Ba7YAu2Ga2 (space group I4/mmm), close pair / r2SCAN / shortest distance between the two Y atoms: 3.467 Å